{"formula": "MnCa2N3", "sg": "No. 2", "xc": "DFT-r2SCAN", "electron density of states mass [m_e]": 4.9, "effective density of conduction states at 300 K [per cm³]": 2.7e+20, "distance to the next conduction band of its spin [eV]": 0.09, "hole mass [m_e]": 2.4, "hole density of states mass [m_e]": 4.3, "effective density of valence states at 300 K [per cm³]": 2.2e+20}
{"formula": "Al3NaRb2F12", "sg": "No. 11", "xc": "DFT-r2SCAN", "electron density of states mass [m_e]": 0.54, "effective density of conduction states at 300 K [per cm³]": 9.9e+18, "distance to the next conduction band [eV]": 1.46, "hole mass [m_e]": 29, "hole density of states mass [m_e]": 22, "effective density of valence states at 300 K [per cm³]": 2.6e+21}
{"formula": "C17H20Br2O", "sg": "No. 4", "xc": "r2SCAN+rVV10", "electron density of states mass [m_e]": 18, "effective density of conduction states at 300 K [per cm³]": 1.9e+21, "distance to the next conduction band [eV]": 0.00, "hole mass [m_e]": 4.1, "hole density of states mass [m_e]": 6.9, "effective density of valence states at 300 K [per cm³]": 4.6e+20}
{"formula": "Be2ZnTe3", "sg": "No. 9", "xc": "DFT-r2SCAN", "electron density of states mass [m_e]": 0.87, "effective density of conduction states at 300 K [per cm³]": 2e+19, "distance to the next conduction band [eV]": 0.20, "hole mass [m_e]": 0.47, "hole density of states mass [m_e]": 1.1, "effective density of valence states at 300 K [per cm³]": 2.8e+19}